Compound	Symmetry	Functional	Result
tetragonal intermetallic Ti5MoFe4	P4/mmm, no. 123	DFT (r2SCAN)	volume-specific absorption cross-section σ_abs/V of a small sphere in H₂O (400–700 nm) 7.8 μm²/μm³; volume-specific absorption cross-section σ_abs/V of a small sphere in H₂O (700–1350 nm) 3.4 μm²/μm³
orthorhombic Co2Te2BrCl	Pmm2, no. 25	r²SCAN+rVV10	density of electronic states at εF 0.16 per eV per atom